formula & symmetry & experiment & functional & remark & result \\
\hline
RbNiO$_2$ & Cmcm, #63 & - & r2SCAN+rVV10 & the magnetic order is undecided & site magnetic moment (max.) 0.64 μ_B; magnetization 0.00 T \\
Rb$_2$Fe$_3$O$_2$(BO$_3$)$_2$ & C2, #5 & - & r²SCAN & - & formation energy per atom -1.97 eV atom⁻¹ \\
FeSc$_2$CrN$_4$ & C2, #5 & - & HSE06+D3 & - & computed smallest direct band-gap energy E$_g$,dir 1.67 eV; density 5.30 g/cm3 \\
UPS & P4/nmm, #129 & - & r²SCAN & - & formation energy per atom -1.48 eV atom⁻¹ \\
Na$_2$MnCl$_4$ & Pbam, #55 & density 2.54 g/cm³ (Sr2PbO4 type, single crystal, X-ray density) & r2SCAN+rVV10 & - & density 2.62 g/cm3; decomposition energy (negative if stable) 3 meV atom⁻¹; atomisation energy per atom 3.51 eV atom⁻¹ \\
NaMn$_2$CuAs$_2$ & I4$_1$md, #109 & - & HSE06 & - & site magnetic moment (max.) 4.26 μ_B; magnetization 0.00 T \\
BiAuSe2 & P-3m1 & - & HSE06 & - & computed energy band gap 0.34 eV \\
LaMnNi$_4$ & P6$_3$/mmc, #194 & - & r²SCAN & - & average volume per atom 14.7 Å³/atom \\
Li$_3$Co$_4$S$_8$ & P$\bar{3}$m1, #164 & - & r²SCAN & - & density 3.85 g/cm3; decomposition energy (negative if stable) 30 meV atom⁻¹; atomisation energy per atom 3.93 eV atom⁻¹; density of states at the Fermi level 0.51 per eV per atom \\
KNi2O4 & P21/m & - & r2SCAN+rVV10 & - & formation energy per atom -1.31 eV atom⁻¹ \\
HgAu$_2$Se$_2$ & C2/c, #15 & - & r2SCAN+rVV10 & - & total magnetic moment per atom 0.00 μB per atom \\
Mn$_2$Be$_4$As$_2$Te$_3$ & I$\bar{4}$m2, #119 & - & r²SCAN & - & total magnetic moment per atom 0.00 μB per atom \\